The (101̄1) surface of LaIr₃Si₇ (lanthanum iridium silicide) (space group R3̄c) (Si-terminated, with IrSi beneath) was studied in DFT (r2SCAN), where its averaged surface energy E_surf equals 1.57 J m⁻² and its mean tensile surface stress averaged over in-plane directions equals 1.1 N/m. Within DFT (r2SCAN), the (101̄1) surface of MnFeGe (manganese iron germanide) (space group P3̄m1) (Mn-terminated, with Ge beneath and, on the other side, Ge-terminated, with Fe beneath) is found to have an averaged surface energy E_surf of 1.59 J m⁻² and a mean tensile surface stress averaged over in-plane directions of 1.3 N/m. The (011̄1) surface of Mg₃Ta₆O₁₁ (magnesium tantalum oxide) (space group P3̄m1) (Mg-terminated, with Ta beneath and, on the other side, Ta₄O₅-terminated, with Mg beneath) was studied in DFT (r2SCAN), where its averaged surface energy E_surf equals 1.82 J m⁻² and its mean tensile surface stress averaged over in-plane directions equals 0.7 N/m. Within DFT (r2SCAN), the (001) surface of Fe-Pd-Pt compound Fe₃Pd₂Pt (space group Cmmm) (terminated by 3 Fe, with Pd₂Pt beneath and, on the other side, Pd₂Pt-terminated, with 3 Fe beneath) is found to have an averaged surface energy E_surf of 2.14 J m⁻² and a mean tensile surface stress averaged over in-plane directions of 1.4 N/m. ordered Mg₀.₅Hg₀.₅Te(101̄4) (space group R3m) (terminated by a half layer of MgHg, with 2 Te beneath) was studied in r²SCAN+rVV10, where its averaged surface energy E_surf equals 0.39 J m⁻² and its mean tensile surface stress averaged over in-plane directions equals 0.0 N/m. CuBSe₂(100) (space group C2/m) (Cu₂Se₂-terminated, with B beneath and, on the other side, B-terminated, with 2 Se beneath) was studied in DFT (r2SCAN), where its averaged surface energy E_surf equals 0.42 J m⁻² and its mean tensile surface stress averaged over in-plane directions equals 0.8 N/m. Within r²SCAN+rVV10, the (100) surface of Ge4TeSe3 (space group Pmn21) (ending in Ge2Se2 over Ge2TeSe and, on the other side, ending in Ge2TeSe over Ge2Se2) is found to have an averaged surface energy E_surf of 0.28 J m⁻² and a mean tensile surface stress averaged over in-plane directions of -0.1 N/m. The (101̄1) surface of Nb₃VSn₂C₂ (niobium vanadium tin carbide) (space group P3m1) (Sn-terminated, with Nb and C beneath and, on the other side, Nb-terminated, with C beneath) was studied in DFT (r2SCAN), where its averaged surface energy E_surf equals 1.76 J m⁻² and its mean tensile surface stress averaged over in-plane directions equals 2.5 N/m.